DFT results

a substrate-free HfO2 film with a thickness of 6 cation layers, cut parallel to the (100) plane of the polar Pca21 crystal (top and bottom surfaces each with 2 adsorbed NH3 per 25 Å² cell, polar direction c) was studied in r2SCAN+rVV10 (remark: not checked against measurements; it may have no barrier to the lower form; only metastable), where its surface energy (mean of both faces, relative to the crystal and free NH3 at 0 K) equals 0.62 J/m2, its energy relative to the bulk monoclinic (P21/c) phase and free NH3 at 0 K equals 207.4 meV per cation, its energy change from the bare film (per NH3 taken up, negative if favorable) equals -1.078 eV and its energy above the lowest structure found for this film equals 19 meV per cation.
Within r2SCAN+rVV10, SiCl4 adsorbate on a fluorinated wz-ZnO(0001) slab with 5.6 bridging F per nm² (coverage 0.92 per nm², reacted: split into SiCl3 (on F) and Cl (on Zn), 1 Si-Cl bond opened) (remark: not checked against measurements; the slab has an unscreened polarization field; other products may be lower) is found to have a reactive adsorption energy from the gas (negative if exothermic) of -2.33 eV.
An O atom (bonded to 1 Ga and 2 Zn at 1.83 to 1.92 Å) in a-InGaZnO4 cooled at a rate of 270 × 10¹² K/s (defect-free, melt-quenched sample 1) was studied in HSE06 on r2SCAN geometries (remark: such values missed their lab check; a learned potential made the glass), where its quadrupole coupling C_Q of ¹⁷O equals 4.92 MHz.
The reaction Al-O + H2O → Al-OH + H-O of one molecule with one Al-O bond in Al3O3N with an amorphous structure (one bond picked for low TS energy, r = 1.85 Å, attacked Al coordination: 4 O + 1 N, leaving O coordination: 3 Al (132°, 139° to the bond)) was studied in r2SCAN on r2SCAN+rVV10 geometries (remark: barely checked against measurements; a learned potential made the glass; other bonds change too; probably about 0.2 eV too low, to judge by coupled cluster on molecules; the search is unsure in glasses with a metal; includes the molecule's move from another atom, where it may react more easily; a higher saddle may lie on the way), where its activation barrier (from the molecule's lowest state beside the bond) equals 0.17 eV.
loss of a C atom from CCO* to the Mo(110) surface, leaving CO* + C* was studied in harmonic transition-state theory on optB88-vdW//rev-vdW-DF2 (remark: the same calculation in rev-vdW-DF2 missed its lab check on barriers), where its log10 of the forward rate constant in s⁻¹ (200 °C) equals 5.4, its log10 of the forward rate constant in s⁻¹ (300 °C) equals 6.9, its log10 of the forward rate constant in s⁻¹ (400 °C) equals 7.9 and its log10 of the backward rate constant in s⁻¹ (300 °C, per site at unit coverages) equals 3.4.
Within rev-vdW-DF2, Hf(NMe2)4 on the clean Ru(0001) surface (non-dissociative adsorption, θ = 0.99 nm⁻²) is found to have a shortest bond from adsorbate Hf to surface Ru of 2.87 Å.
the aqueous cleavage of the Si-Si bond of SiH2(OH)-Si(SiH3)(GeH3)2 (a cluster model of SiGe) by F⁻ (3 further explicit waters, etchant at 1 mol/L, associative path) was studied in PBE0-D3(BJ)/SMD//B3LYP-D4 (remark: this method missed its lab check), where its Gibbs energy barrier at 25 °C (largest rise from the reactants or any minimum reached first) equals 54.8 kJ/mol and its log10 of the Eyring rate per bond in s⁻¹ (25 °C, 1 mol/L of etchant) equals 3.2.
the elementary step SiCl2F* → SiCl2* + F* at the Ni/Si-terminated (111) surface of NiSi was studied in harmonic transition-state theory on r2SCAN+rVV10//rev-vdW-DF2 (remark: the same calculation in rev-vdW-DF2 missed its lab check on barriers), where its log10 of the forward rate constant in s⁻¹ (200 °C) equals 5.8, its log10 of the forward rate constant in s⁻¹ (300 °C) equals 7.0, its log10 of the forward rate constant in s⁻¹ (400 °C) equals 7.8 and its log10 of the backward rate constant in s⁻¹ (300 °C, per site at unit coverages) equals 2.3.
the [ZrF6]²⁻ anion in water (octahedral, S = 0) was studied in B3LYP-D4/C-PCM with 12 explicit outer waters, where its mean bond length from Zr to F equals 2.034 Å, its number of hydrogen bonds donated to the outer waters equals 0.00 and its number of hydrogen bonds accepted from the outer waters equals 9.
Within harmonic transition-state theory on r2SCAN+rVV10//rev-vdW-DF2, the reaction TiI4* → TiI3* + I* on Si-terminated C49-TiSi2(021) (axes a < c < b) (remark: the same calculation in rev-vdW-DF2 missed its lab check on barriers; the saddle has no imaginary mode on a rigid slab; the surface itself rearranges; it probably has a faster way to split) is found to have a log10 of the backward rate constant in s⁻¹ (300 °C, per site at unit coverages) of 6.2 and a log10 of the reaction probability per collision from the gas (300 °C) of 0.0.
Within transition-state theory on r2SCAN+rVV10, the reaction O-H* + HfCl4 → O-HfCl3* + HCl at a full inhibitor layer of (dimethylamino)trimethylsilane (bound by SiMe3(NMe2) + H* → SiC3H9* + C2H7N; 3.9 per nm²), less one molecule per cell, on amorphous Ta2O5 with 4.7 OH per nm² (1.27 nm² cell, gas at 10 Pa) (remark: not checked against measurements; one patch of a glass that a learned potential made; the slab has a lower form; with estimated vibrations) is found to have a log10 of the net rate per site in s⁻¹, ignoring competing reactions (150 °C) of -2.0, a log10 of the net rate per site in s⁻¹, ignoring competing reactions (250 °C) of -1.8 and a log10 of the net rate per site in s⁻¹, ignoring competing reactions (350 °C) of -1.5.
Within HISS + one-dimensional multiphonon theory with HSE06 coupling, interstitial C in alpha-Al2O3 (R-3c) (net spin 0 μB at charge 0 and 1 μB at charge -1) (remark: a lower electronic state was found; depends on where the coupling is taken; such values missed their lab check badly, and real capture can be far faster) is found to have a direct multiphonon capture cross-section at 300 K (electron capture at charge 0) of 4.7e-21 cm².
Within HSE06 hybrid DFT, one N atom replacing one O atom in amorphous In-Ga oxide (In:Ga atomic ratio 2:1) (O site with d(O–Ga) = 1.90 Å and d(O–In) = 2.14, 2.20, 2.43 Å in the defect-free cell, εF at CBM, μ = ½E(N2) and ½E(O2)) (remark: a learned potential made the glass; not checked against measurements, and a related check on crystals missed; one site in one model) is found to have a formation energy (charge +1) of 5.39 eV and a formation energy (charge -1) of 4.23 eV.
Within ωB97M-V//r2SCAN+rVV10, the reaction Zr* + 4 F* + PMe3(g) → Zr vacancy + ZrF4(PMe3)(g) at a top Zr atom (originally bonded to 6 F) on ZrF4 (β polymorph), (-111) surface (1.80 nm^2 surface supercell) (remark: not checked against measurements) is found to have an overall reaction energy per atom removed of 1.88 eV.
diamond(111), with one H on each top C atom was studied in HSE06//r2SCAN+rVV10 (remark: a thin slab's edges, which may be those of its other face), where its valence band maximum relative to the vacuum level equals -4.24 eV.
Within transition-state theory on rev-vdW-DF2//r2SCAN+rVV10, the reaction O-[C3H9Si]* + WCl5 → O-WCl4* + [C3H9Si]Cl at a full inhibitor layer of (dimethylamino)trimethylsilane (bound by SiMe3(NMe2) + H* → SiC3H9* + C2H7N; 2.8 per nm²) on amorphous SiO2 film surface with an areal OH density of 4.1/nm² (1.45 nm² slab cell, gas phase at 10 Pa) (remark: not checked against measurements; one patch of a glass that a learned potential made; the slab has a lower form; with estimated vibrations) is found to have a log10 of the net rate per site in s⁻¹, ignoring competing reactions (250 °C) of -15.2, a log10 of the net rate per site in s⁻¹, ignoring competing reactions (400 °C) of -11.9 and a log10 of the net rate per site in s⁻¹, ignoring competing reactions (550 °C) of -9.7.
Within r2SCAN+rVV10, wurtzite AlN with 8.33% Gd on the cation sublattice ((0001) layer biaxially strained by -2%, one Al44Gd4N48 quasirandom cell, no configurational averaging) is found to have a mean Born effective charge of Al (perpendicular to c) of 2.56 e, a mean Born effective charge of Al (along c) of 2.69 e, a mean Born effective charge of Gd (perpendicular to c) of 3.22 e, a mean Born effective charge of Gd (along c) of 3.30 e, a mean Born effective charge of N (perpendicular to c) of -2.61 e and a mean Born effective charge of N (along c) of -2.74 e.
Within harmonic transition-state theory on RPBE//rev-vdW-DF2, the reaction CCCC* → 2 C2* on Al-terminated Al3Ti(110) is found to have a log10 of the forward rate constant in s⁻¹ (200 °C) of 4.6, a log10 of the forward rate constant in s⁻¹ (300 °C) of 6.2, a log10 of the forward rate constant in s⁻¹ (400 °C) of 7.3 and a log10 of the backward rate constant in s⁻¹ (300 °C, per site at unit coverages) of 5.0.
Within binary-encounter-Bethe (BEB) theory on Hartree-Fock orbitals with an ωB97M-V threshold, gaseous WHCl4 (name: tetrachlorohydridotungsten) (remark: not checked against measurements; Hartree-Fock's electronic state may differ from DFT's) is found to have a peak total electron-impact ionization cross section of 16.3 Å² and an electron energy at the peak of the ionization cross section of 73 eV.
gaseous Lu(OH)3 (name: trihydroxolutetium) was studied in PBE0-D3(BJ)//ωB97X-D3(BJ) (remark: not checked against measurements), where its vertical ionization energy equals 9.88 eV, its adiabatic ionization energy equals 9.55 eV, its vertical electron affinity equals 0.28 eV, its adiabatic electron affinity equals 0.55 eV and its anion vertical detachment energy equals 0.73 eV.
Within r2SCAN meta-GGA, heavily indium-doped ZnO (P63mc, 6.25% of the zinc replaced, 2.6×10²¹ dopant atoms/cm³) (neutral dopants in a periodic supercell, undoped r2SCAN lattice parameters, without SOC) (remark: the same calculation in HSE06 missed its lab check) is found to have a rise of the absorption edge (undoped host with as many electrons in rigid bands) of 1.998 eV, an optical effective mass (undoped host with as many electrons in rigid bands) of 0.584 m_e and a unscreened plasma energy (undoped host with as many electrons in rigid bands) of 2.50 eV.
gaseous Hf(NEtMe)2 (name: bis(ethylmethylamido)hafnium) was studied in ωB97M-V//ωB97X-D3(BJ), where its Hf 6s share of the orbital emptied by vertical ionization equals 60 %, its Hf 5d share of the orbital emptied by vertical ionization equals 32 %, its share of the orbital emptied by vertical ionization that lies outside the free atoms' occupied shells equals 4 % and its root-mean-square radius of the orbital emptied by vertical ionization equals 1.9 Å.
The solute In on the (111) surface of Cu (Fm-3m) (unreconstructed, with the B step (close-packed, with a triangular microfacet), on the vicinal (332) surface with terraces 11.7 Å wide, one In per 7.6 Å of step, with In in place of a step-edge Cu atom) was studied in DFT (PBEsol) (remark: converged only to about 0.04 eV), where its change in the work function from the clean surface's equals 0.01 eV.
the gas-phase reaction Sn(NMe2)3(OH) → Sn(NMe2)3 + OH was studied in ωB97M-V//PBE0-D3(BJ) (remark: not checked against measurements), where its bond dissociation enthalpy at 298 K equals 364.5 kJ/mol, its Gibbs energy of reaction at 298 K and 1 bar equals 323 kJ/mol, its Gibbs energy of reaction at 500 K and 1 bar equals 293 kJ/mol and its Gibbs energy of reaction at 700 K and 1 bar equals 264 kJ/mol.